Simulation summary

Sc2NiAg in P4/mmm
functional: DFT (PBEsol)
orientation-averaged ρλ product: 9.043 10⁻¹⁶ Ω m²
resistivity–mean free path product in the basal plane: 9.119 10⁻¹⁶ Ω m²
ρλ along the c-axis: 8.896 10⁻¹⁶ Ω m²
Poisson's ratio (Voigt–Reuss–Hill average): 0.338
polycrystalline longitudinal elastic wave velocity vl: 4.957 km s⁻¹
polycrystalline shear wave velocity: 2.455 km s⁻¹

Ga4AlP4As in I-4m2
functional: HSE06 hybrid DFT
computed Eg (direct): 2.110 eV

Lu2NbVO8 in I-4
functional: r2SCAN meta-GGA
remark: doubtful: the cell and its end members may not have kept one structure
enthalpy of mixing ΔH_mix from the I41/a end members LuVO4 and LuNbO4: 5.393 meV atom⁻¹

Tl2SnZn2Te4 in C2/m, on the lattice of Cs2SnZn2Te4
functional: DFT (PBEsol)
computed Eg (direct): 0.744 eV